Simulation summary

lanthanum at the Σ5 (310)[001] symmetric tilt grain boundary in bcc molybdenum (solute swapped for a Mo atom 2.1 Å from the plane of the boundary, one per 0.78 nm² of boundary area) was studied in r2SCAN meta-GGA (remark: this method missed its lab check), where its segregation energy from a substitutional site in bulk Mo (negative if bound) equals -0.85 eV.

Hf segregant at the coincidence interface between Mo(110) and β-Si3N4(0001) (on the most open Mo position, 1 solute per 1.05 nm², 15:2 surface-cell ratio, 19.5° in-plane rotation, Si3N4 under 3.6% and 1.5% strain) was studied in r2SCAN meta-GGA (remark: not checked against measurements; an idealized interface, with no sites tried inside the Si3N4), where its segregation energy from a substitutional site in bulk Mo (negative if bound) equals -1.15 eV.